Simulation summary

3-fold coordinated VO with a neighboring Ti atom in HfO2 for Δμ(O) = −3.9 eV by VASP (PBEsol, Makov-Payne) (remark: Fermi level 2 eV below the conduction edge) → E_form 0.716 eV